{"formula": "gas-phase oxidative addition Rh(MeCp) + PH3 → RhH(MeCp)(PH2)", "xc": "ωB97X-D3(BJ)", "Hirshfeld charge on the Rh in the first reactant [e]": 0.23, "P-H distance (reacting bond in the second reactant) [Å]": 1.42, "P-H Mayer bond order (reacting bond in the second reactant)": 0.98, "Hirshfeld charge on the P in the second reactant [e]": 0.02}
{"formula": "gas-phase oxidative addition RhCp(CO) + PH3 → RhH(PH2)Cp(CO)", "xc": "ωB97X-D3(BJ)", "Hirshfeld charge on the Rh in the first reactant [e]": 0.22, "P-H distance (reacting bond in the second reactant) [Å]": 1.42, "P-H Mayer bond order (reacting bond in the second reactant)": 0.98, "Hirshfeld charge on the P in the second reactant [e]": 0.02}
{"formula": "the gas-phase oxidative addition Rh(Me-amd)(CO) + PH3 → RhH(Me-amd)(PH2)(CO)", "case": "Me-amd: N,N'-dimethylacetamidinate", "xc": "ωB97X-D3(BJ)", "Hirshfeld charge on the Rh in the first reactant [e]": 0.21, "P-H distance (reacting bond in the second reactant) [Å]": 1.42, "P-H Mayer bond order (reacting bond in the second reactant)": 0.98, "Hirshfeld charge on the P in the second reactant [e]": 0.02}
{"formula": "gas-phase oxidative addition Rh(EtCp) + H2S → RhH(EtCp)(SH)", "xc": "ωB97X-D3(BJ)", "Hirshfeld charge on the Rh in the first reactant [e]": 0.23, "S-H distance (reacting bond in the second reactant) [Å]": 1.34, "S-H Mayer bond order (reacting bond in the second reactant)": 0.99, "Hirshfeld charge on the S in the second reactant [e]": -0.13}
{"formula": "gas-phase addition reaction Rh[MeC(NMe)2](CO)₂ + HF → RhH[MeC(NMe)2]F(CO)₂", "case": "Me-amd: N,N'-dimethylacetamidinate", "xc": "ωB97X-D3(BJ)", "Hirshfeld charge on the Rh in the first reactant [e]": 0.22, "F-H distance (reacting bond in the second reactant) [Å]": 0.93, "F-H Mayer bond order (reacting bond in the second reactant)": 0.97, "Hirshfeld charge on the F in the second reactant [e]": -0.22}